DFT results

Compound & Space group & System & Theory & Remark & Result \\
\hline
AgCsF$_3$ & I4/mcm & neutral vacancy on the Ag sublattice (V$_{\mathrm{Ag}}$), 30-atom supercell & r²SCAN & - & mean density of states in a window of roughly ±0.4 eV centred on E$_F$ 0.221 states/eV per atom \\
NiPtV & Pmmm & - & r²SCAN & - & mean density of states in a window of roughly ±0.4 eV centred on E$_F$ 0.772 states/eV per atom \\
C$_3$HfTa$_2$ & P2/m & neutral vacancy on the C sublattice (V$_{\mathrm{C}}$) (site 3 of 4), 24-atom supercell & PBEsol & - & mean density of states in a window of roughly ±0.4 eV centred on E$_F$ 0.307 states/eV per atom \\
La$_7$PdRuTe$_2$ & Cm & neutral antisite Ru on the La sublattice (Ru$_{\mathrm{La}}$) (site 1 of 7), 33-atom supercell & r2SCAN+rVV10 & doubtful: the average over energy may be far from the value at the Fermi level itself, and can even change the other way & mean density of states in a window of roughly ±0.4 eV centred on E$_F$ 0.909 states/eV per atom \\
B$_2$IrMnP$_2$ & P1 & - & r²SCAN & - & mean density of states in a window of roughly ±0.4 eV centred on E$_F$ 0.243 states/eV per atom \\
romarchite (OSn) & - & substitutional N on the O site (N$_{\mathrm{O}}$), biaxial ε$_∥$ = +1.2% on (001), 25% N & PBE+D3(BJ) & - & mean density of states in a window of roughly ±0.4 eV centred on E$_F$ 0.207 states/eV per atom \\
bcc Fe & Im-3m & Re substituting for Fe, 1 in 32 & PBEsol & doubtful & mean density of states in a window of roughly ±0.4 eV centred on E$_F$ 0.873 states/eV per atom; spin polarization ratio near the Fermi energy 27.91 %; total magnetization of the cell 66.09 μ_B; maximum local spin moment 2.331 μ_B \\
Nb$_2$W & P$\bar{3}$m1 & substitutional Mn on the W site (Mn$_{\mathrm{W}}$), +1% biaxial strain in the (0001) plane (cubic {111}), 1 in 9 substituted & PBE & - & mean density of states in a window of roughly ±0.4 eV centred on E$_F$ 0.873 states/eV per atom \\
Pt3S2Se4 & P-3m1 & Sn substituting for Pt (next to 6 Se), 1 in 12 & PBE+D3(BJ) & - & mean density of states in a window of roughly ±0.4 eV centred on E$_F$ 0.210 states/eV per atom \\
AgLi & R$\bar{3}$m & - & PBE+D3(BJ) & - & mean density of states in a window of roughly ±0.4 eV centred on E$_F$ 0.289 states/eV per atom \\
CNNbTi & I$\bar{4}$m2 & substitutional B on the N site (B$_{\mathrm{N}}$) (next to 4 Nb and 2 Ti), 25% B substitution & PBEsol & - & mean density of states in a window of roughly ±0.4 eV centred on E$_F$ 0.329 states/eV per atom \\
ordered PdSe$_{1.5}$S$_{0.5}$ & Pc & substitutional As on the Se site (As$_{\mathrm{Se}}$) (site 2 of 3), 8.33% As substitution & rev-vdW-DF2 & - & mean density of states in a window of roughly ±0.4 eV centred on E$_F$ 0.554 states/eV per atom \\